Computed values

* CsRbNaF3 (space group P21/m): r2SCAN average QTAIM atomic volume of Cs 34.1 Å3, average QTAIM atomic volume of Rb 26.0 Å3, average QTAIM atomic volume of Na 8.6 Å3, average QTAIM atomic volume of F 17.6 Å3
* Y4Pd5Pt (space group C2/m): r2SCAN nearest-neighbour bond length d(Y–Pd) 2.76 Å, Pd–Pd nearest-neighbor distance 2.82 Å, nearest-neighbour bond length d(Pd–Pt) 2.82 Å
* ordered K1.5Li0.5PuSe3 (space group C2/m): r2SCAN+rVV10 effective valence band density of states (300 K) 5.5e+20 per cm³, splitting between the top valence band and the next same-spin band 0.00 eV, ΔE to VB top of opposite spin 0.58 eV
* RbLiSnAs2 (space group C2/m): r2SCAN+rVV10 shifted to the HSE06 gap static index of refraction (electronic only) 2.93, high-frequency relative permittivity 8.58, index of refraction n for 589 nm light 3.03, Δn (long-wavelength limit) 0.534, Δn at 589 nm 0.278, photon energy at which the direct absorption coefficient reaches 1 μm⁻¹ 0.69 eV